compound	case	theory	remark	result
NH$_{2}$ adsorbed on freestanding graphene	adsorbed as the whole molecule, 0.77 per square nanometre	r²SCAN+rVV10	-	E$_{def}$(surface) 1.28 eV; E(adsorbate in adsorbed geometry) − E(relaxed free adsorbate) 0.01 eV; interaction term of the adsorption energy, with adsorbate and surface in their deformed geometries -1.45 eV; dispersion component of the adsorption energy from the nonlocal correlation functional -0.11 eV; change in vibrational zero-point energy (ZPE) due to adsorption 0.23 eV; maximum adsorbate vibrational wavenumber (harmonic approximation) 3518 1/cm
unsupported 6-cation-layer HfO$_{2}$ (010) slab cleaved from the antipolar Pbca phase	indices referred to a 10.0 × 5.2 × 5.0 Å cell, in-plane lattice parameters optimized, as-cut areas used, clean surfaces	r²SCAN+rVV10	not checked against measurements; the k-mesh can miss a band edge	bulk-referenced electron affinity (average of the two surfaces) 4.39 eV
5-layer stack of MoS2 in AbA CaC BcB CaC AcA stacking	bottom-up stacking notation, uppercase anions	r²SCAN+rVV10	not checked against measurements	change in average atomic-site electrostatic potential from layer 1 to layer 2 (numbered from the bottom up) 62.7 mV; sheet density of electrons donated by layer 1 to layer 2 above -1.79 ×10¹² cm⁻²; change in average atomic-site electrostatic potential from layer 2 to layer 3 (numbered from the bottom up) 55.9 mV; sheet density of electrons donated by layer 2 to layer 3 above -1.80 ×10¹² cm⁻²; change in average atomic-site electrostatic potential from layer 3 to layer 4 (numbered from the bottom up) -56.1 mV; sheet density of electrons donated by layer 3 to layer 4 above 1.80 ×10¹² cm⁻²
I adatoms on the Si-terminated (011) surface of MnP-type RhSi (axes b < a < c)	supercell area of 1.58 nm²	rev-vdW-DF2	-	electron work function at a surface coverage of 0.6 nm⁻² 4.83 eV; layer-averaged Bader charge of the adsorbates at a surface density of 0.6 nm⁻² -0.20 e; electron work function at a surface coverage of 2.5 nm⁻² 5.13 eV; layer-averaged Bader charge of the adsorbates at a surface density of 2.5 nm⁻² -0.34 e; electron work function at a surface coverage of 3.8 nm⁻² 5.27 eV; layer-averaged Bader charge of the adsorbates at a surface density of 3.8 nm⁻² -0.34 e
V_O defect in amorphous Ga-Zn oxide, Ga/Zn = 1/2	no. of sampled sites that can trap electrons: 28, Fermi level position: CBM	HSE06 (relaxed in HSE06)	a learned potential made the glass; not checked against measurements	fraction of sites with stable charge state 0 86 %; fraction of sites with stable charge state +2 14 %
a-SiO$_{2}$ with OH coverage of 4.1 nm⁻²	C atom (in C6H16N, which has no bond to the surface; bonded to 2 H, N and C; one of 3 alike) of reacted NEt3 (turned into C6H16N (with H from the slab, with no bond to the surface)), at a coverage of 0.69/nm²	r²SCAN on r²SCAN+rVV10 geometries	one small patch, and a learned potential made the glass; the surface is metastable, as it has a lower form; other products may be lower	Bader atomic charge q(C) in the electronic ground state 0.27 e; Bader charge of C with the core hole (hole charge included) -0.80 e; adsorbate Bader electron gain in the core-hole state (overstates charge transfer) 0.07; initial-state ΔBE(C 1s) range across like atoms (max − min) 0.26 eV
amorphous InGaZnO$_{4}$ quenched at 270 K/ps	In atom (with a share of the trapped electrons; neighbours O at 2.07, 2.20, 2.33 and 2.39 Å; nearest metal In at 2.76 Å; 3.21 Å from the defect) at interstitial H (charge -1; as a hydroxyl; nearest metals In at 2.5 Å, In at 2.5 Å, In at 2.8 Å, Zn at 2.8 Å and In at 3.0 Å)	r²SCAN	not checked against measurements; a learned potential made the glass; metals trap two of the electrons, and in HSE06 such forms are almost never as stable as charge +1; without the cell's charged background, about 0.2 eV higher per unit of positive charge; with the core hole its sign may differ	initial-state In 1s core-level shift (CLS) from the mean In binding energy in the defect-free film 0.19 eV; ΔE$_{B}$(In 1s, initial state) with respect to the same site in the defect-free cell -0.30 eV
gas-phase dissociative ionization e⁻ + BMe2I → BMe2 + I⁺ + 2 e⁻	-	PBE0-D3(BJ)//ωB97X-D3(BJ)	not checked against measurements	thermochemical threshold at 0 K 14.05 eV